{"formula": "Zn4SSe3", "sg": "Pmmm", "xc": "HSE06", "calculated band gap [eV]": 0.00}
{"formula": "BeZnSi2SbP3", "sg": "P1", "xc": "LC-ωPBE", "calculated band gap [eV]": 5.70}
{"formula": "ruthenium platinum phosphide RuPtP", "sg": "F-43m", "xc": "PBEsol", "calculated band gap [eV]": 0.00}
{"formula": "GaBPSb", "sg": "I2_12_12_1", "xc": "PBEsol", "remark": "doubtful: the gap is so narrow that the bands may be crossed or inverted", "calculated band gap [eV]": 0.08}
{"formula": "NbMoCN", "sg": "R3m", "xc": "LDA", "calculated band gap [eV]": 0.00}
{"formula": "HfNbCSn", "sg": "P-6m2", "xc": "rev-vdW-DF2", "calculated band gap [eV]": 0.00}
{"formula": "Ir6Cu3Mg2Zn intermetallic", "sg": "Cmm2", "xc": "r2SCAN", "calculated band gap [eV]": 0.00}
{"formula": "La2O2Se", "sg": "P-3m1", "case": "at a pressure of 1 GPa", "xc": "HSEsol", "calculated band gap [eV]": 3.27}